Computed values

## TiWSi [Pnma]
hybrid DFT (HSE06) results
DOS near E_F (about ±0.4 eV): 0.352 states/eV per atom

## TiHf2TaSe8 (titanium hafnium tantalum selenide) [P2/m, No. 10]
DFT-LDA results
DOS near E_F (about ±0.4 eV): 0.390 states/eV per atom